r2SCAN predicts that SrPtN [I4/mmm] has a volumetric mass density of 8.56 g cm⁻³, an E_compound − E_competing phases of 135 meV/atom, an energy of cohesion of 4.78 eV/atom and a D(EF) of 0.35 per eV per atom.
r2SCAN gives Sc3FeC4 [Immm] a volumetric mass density of 4.41 g cm⁻³, an E_compound − E_competing phases of -14 meV/atom, an energy of cohesion of 6.40 eV/atom and a D(EF) of 0.40 per eV per atom.
r2SCAN gives HfOsBe2 [Amm2] a volumetric mass density of 13.06 g cm⁻³ and an energy of cohesion of 5.94 eV/atom.
r2SCAN+rVV10 predicts that ThGaBi [Cmcm] has a volumetric mass density of 10.37 g cm⁻³, an E_compound − E_competing phases of 172 meV/atom, an energy of cohesion of 4.52 eV/atom and a D(EF) of 0.50 per eV per atom.
r2SCAN predicts that TiTcH [P4/mmm] has a volumetric mass density of 7.57 g cm⁻³ and a D(EF) of 0.264 per eV per atom.
r2SCAN+U gives Li2CoO2F [P-3m1] a volumetric mass density of 4.31 g cm⁻³ and an E_compound − E_competing phases of 0 meV/atom.
r2SCAN gives Li2V5Os [P-4m2] a volumetric mass density of 7.27 g cm⁻³, an E_compound − E_competing phases of 489 meV/atom, an energy of cohesion of 4.07 eV/atom and a D(EF) of 0.88 per eV per atom.
r2SCAN+D4 predicts that YBi2O3Cl3 [P21/m] has a volumetric mass density of 6.62 g cm⁻³ and an E_compound − E_competing phases of 7 meV/atom.
r2SCAN gives K2TiAs2O6 [R-3m] a volumetric mass density of 3.82 g cm⁻³, an E_compound − E_competing phases of 48 meV/atom and an energy of cohesion of 4.73 eV/atom.
r2SCAN+rVV10 gives α-RbN3 a volumetric mass density of 2.95 g cm⁻³, an E_compound − E_competing phases of -43 meV/atom and an energy of cohesion of 4.04 eV/atom. When it is measured, the density is 2.79 g/cm³ (tetragonal, 298 K).
r2SCAN+rVV10 gives Sn5C6Te3 [P3m1] a volumetric mass density of 5.24 g cm⁻³, an E_compound − E_competing phases of 120 meV/atom, an energy of cohesion of 5.08 eV/atom and a D(EF) of 0.19 per eV per atom.
r2SCAN+rVV10 gives CsAgTeBr [P4/nmm] a volumetric mass density of 5.22 g cm⁻³, an E_compound − E_competing phases of 65 meV/atom, an energy of cohesion of 2.98 eV/atom and a D(EF) of 0.19 per eV per atom.
r2SCAN+rVV10 predicts that Mg2MoTe2Cl4 [P3m1] has a volumetric mass density of 4.24 g cm⁻³, an E_compound − E_competing phases of 9 meV/atom and an energy of cohesion of 3.79 eV/atom.
r2SCAN gives monticellite (CaMgSiO4) [Pnma] a volumetric mass density of 3.06 g cm⁻³, an E_compound − E_competing phases of -14 meV/atom and an energy of cohesion of 6.05 eV/atom. As measured, it has a density of 3.15 g/cm³ (monticellite, specific gravity of mineral).
r2SCAN predicts that Li2PtSn [P42/mmc] (spin-unpolarized) has a volumetric mass density of 8.58 g cm⁻³, an energy of cohesion of 3.68 eV/atom and a D(EF) of 0.238 per eV per atom.
r2SCAN predicts that DyCuIn2Te3 [R3m] has a volumetric mass density of 6.49 g cm⁻³, an E_compound − E_competing phases of 130 meV/atom and a D(EF) of 0.09 per eV per atom.
r2SCAN gives BaPdBi [P-6m2] a volumetric mass density of 7.89 g cm⁻³, an E_compound − E_competing phases of -22 meV/atom, an energy of cohesion of 3.66 eV/atom and a D(EF) of 0.68 per eV per atom.
r2SCAN predicts that Ti2SnO5 [P21/c] has a volumetric mass density of 4.74 g cm⁻³ and an energy of cohesion of 6.18 eV/atom.
r2SCAN gives cubic antiperovskite Ca3SbN a volumetric mass density of 3.74 g cm⁻³ and an energy of cohesion of 4.02 eV/atom.
r2SCAN gives ErMgGa [P-62m] a volumetric mass density of 6.65 g cm⁻³, an E_compound − E_competing phases of -46 meV/atom and a D(EF) of 0.11 per eV per atom.
PBE gives TiNb2C [I4/mmm] a volumetric mass density of 6.83 g cm⁻³, an E_compound − E_competing phases of 215 meV/atom, an energy of cohesion of 7.01 eV/atom and a D(EF) of 1.09 per eV per atom.
r2SCAN predicts that CsCd4SnAs2 [P4/mmm] has a volumetric mass density of 6.12 g cm⁻³, an E_compound − E_competing phases of 31 meV/atom, an energy of cohesion of 2.01 eV/atom and a D(EF) of 0.14 per eV per atom.
r2SCAN+rVV10 gives Nb4C2PF2 [R3m] a volumetric mass density of 6.65 g cm⁻³, an E_compound − E_competing phases of 112 meV/atom, an energy of cohesion of 6.74 eV/atom and a D(EF) of 0.33 per eV per atom.
r2SCAN gives KWB3O8 [P1] a volumetric mass density of 3.62 g cm⁻³, an E_compound − E_competing phases of 75 meV/atom and an energy of cohesion of 6.29 eV/atom.
r2SCAN gives CsPaF6 [R-3] a volumetric mass density of 5.13 g cm⁻³, an E_compound − E_competing phases of -3 meV/atom and an energy of cohesion of 5.41 eV/atom.
r2SCAN gives ordered Ge0.5Si0.5S2 [I-4] a volumetric mass density of 2.72 g cm⁻³, an E_compound − E_competing phases of 9 meV/atom and an energy of cohesion of 3.97 eV/atom.
PBE gives ZrNbBC [Cmcm] a volumetric mass density of 6.92 g cm⁻³, an E_compound − E_competing phases of 45 meV/atom, an energy of cohesion of 7.61 eV/atom and a D(EF) of 0.33 per eV per atom.
r2SCAN gives Ba3TbHg3Tl [P4mm] a volumetric mass density of 8.59 g cm⁻³, an E_compound − E_competing phases of 34 meV/atom and a D(EF) of 0.74 per eV per atom.
r2SCAN gives Li6BaPd [Imm2] a volumetric mass density of 2.38 g cm⁻³, an E_compound − E_competing phases of 37 meV/atom, an energy of cohesion of 2.06 eV/atom and a D(EF) of 0.40 per eV per atom.
r2SCAN+rVV10 gives TlLaSe2 [R-3m] a volumetric mass density of 6.57 g cm⁻³, an E_compound − E_competing phases of -4 meV/atom and an energy of cohesion of 4.64 eV/atom.
r2SCAN+D4 predicts that h-BN has a volumetric mass density of 2.29 g cm⁻³ and an E_compound − E_competing phases of -1244 meV/atom. In the lab, it shows a density of 2.25 g/cm³ (hexagonal, theoretical).
r2SCAN+rVV10 predicts that BaMg2PbSn [P4/nmm] has a volumetric mass density of 5.69 g cm⁻³, an E_compound − E_competing phases of 17 meV/atom, an energy of cohesion of 3.03 eV/atom and a D(EF) of 0.30 per eV per atom.